First-principles data

According to DFT (r2SCAN), the (101) facet of tetragonal silver copper manganese selenide AgCu2MnSe4 in I-42m (terminated by half a layer of Ag, with Se beneath) has an E_vac − EF of 5.64 eV.

According to DFT (r2SCAN), the (10-11) facet of CaCu5-type YNi5 (Ni-terminated, with Ni and Ni beneath) has an E_vac − EF of 4.29 eV.

At the DFT (r2SCAN) level, the (01-11) facet of trigonal strontium manganese tungsten oxide Sr3Mn2WO9 in P-3m1 (Mn2WO6-terminated, with Sr3O3 beneath) shows an E_vac − EF of 4.61 eV.

At the DFT (r2SCAN) level, the (001) facet of tetragonal calcium cobalt germanide CaCo2Ge2 in I4/mmm (Ge-terminated, with 2 Co beneath) shows an E_vac − EF of 4.69 eV.

According to DFT (r2SCAN), the (011) facet of orthorhombic iron oxide Fe3O4 in Imma (Fe-terminated, with Fe and 4 O beneath) has an E_vac − EF of 3.57 eV. In the lab, Fe3O4 (magnetite, Fd-3m) shows a work function of 5.2 eV (approximate value).

At the DFT (r2SCAN) level, the (001) surface of Nb12O29 in C2/m (ending in 2 O over O, 2 O and 3 Nb) shows an E_vac − EF of 3.27 eV.

At the DFT (r2SCAN) level, the (111) facet of cubic Nd-Ni-Cd compound NdNi4Cd in F-43m (Cd-terminated, with 3 Ni beneath) shows an E_vac − EF of 3.81 eV.

According to r2SCAN+rVV10, the (0001) facet of rhombohedral As8Te9 in R-3m (Te-terminated, with As, Te, As, Te and As beneath) has an E_vac − EF of 4.54 eV.

At the DFT (r2SCAN) level, the (010) facet of monoclinic Ca-Ag-In compound Ca3Ag4In2 in C2/m (Ca3Ag4In2-terminated, with Ca3Ag4In2 beneath) shows an E_vac − EF of 3.60 eV.

At the DFT (r2SCAN) level, the (21-30) facet of hexagonal yttrium zirconium nickel arsenide Y5Zr3Ni16As12 in P-62m (YAs-terminated, with YNi beneath) shows an E_vac − EF of 3.58 eV.

According to DFT (r2SCAN), the (011) facet of orthorhombic Y-Sc-In compound Y5ScIn6 in Immm (terminated by half a layer of Y, with In, Y and In beneath) has an E_vac − EF of 3.31 eV.

At the DFT (r2SCAN) level, the (100) facet of CsCl-type SmCd in Pm-3m (Sm-terminated, with Cd beneath) shows an E_vac − EF of 3.05 eV.

According to DFT (r2SCAN), the (100) facet of cubic strontium platinum silicide SrPtSi in P2_13 (Pt-terminated, with Sr beneath) has an E_vac − EF of 3.30 eV.

At the DFT (r2SCAN) level, the (100) facet of cubic calcium platinum boride Ca2Pt6B in Fm-3m (Pt4B-terminated, with Ca2Pt2 beneath) shows an E_vac − EF of 5.52 eV.

According to DFT (r2SCAN), the (110) facet of tetragonal hafnium titanium nickel antimonide HfTi2Ni4Sb4 in I-42m (HfNi2Sb2-terminated, with Ni beneath) has an E_vac − EF of 4.21 eV.

At the DFT (r2SCAN) level, the (100) surface of Sr3Al2Ge4 in C2/m (ending in Sr over SrGe) shows an E_vac − EF of 2.91 eV.